Computed values

M06-SX predicts that hafnium oxide (HfO$_2$) (Pa-3, no. 205) (on the lattice of PtO2) (remark: doubtful) has a directionally averaged hole effective mass (harmonic mean) of 0.925 m_e. LAK gives Na$_2$TlAsO$_4$ (I-42m, no. 121) a directionally averaged hole effective mass (harmonic mean) of 1.212 m_e.